Within r2SCAN+rVV10, a C atom (in C6H18N3Si; bonded to 3 H and N; 5.1 Å above the adsorbate-free surface's top heavy atom; one of 5 alike) of reacted SiH(NMe2)3 (split into C6H18N3Si (on Ta) and H (on Ta)) on uncovered (110) face of tantalum (coverage = 0.81/nm2) (remark: other products may be lower) is found to have a smallest bond length d(C–H) of 1.09 Å, a longest C-H bond distance of 1.10 Å and a C–N bond length of 1.45 Å.

Within r2SCAN+rVV10, a C atom (bonded to 3 H and N; one of 4 alike) of intact adsorbed Hf(NEtMe)4 on uncovered (111) face of iridium (coverage = 0.63/nm2) is found to have a smallest bond length d(C–H) of 1.09 Å, a longest C-H bond distance of 1.10 Å, a C–N bond length of 1.47 Å and a height z (z = 0 at the top heavy atom of the adsorbate-free surface) of 2.8 Å.

A C atom (in a molecule with no bond to the surface; bonded to 3 H and C; one of 2 alike) of intact adsorbed Hf(MeCp)2Me(OMe) on α-Al$_{2}$O$_{3}$ (0001) (hydroxylated, bridging OH: 15.3 nm⁻²) (coverage = 0.73/nm2) was studied in r2SCAN+rVV10, where its smallest bond length d(C–H) equals 1.09 Å, its longest C-H bond distance equals 1.10 Å, its r(C-C) equals 1.49 Å and its height z (z = 0 at the top heavy atom of the adsorbate-free surface) equals 3.4 Å.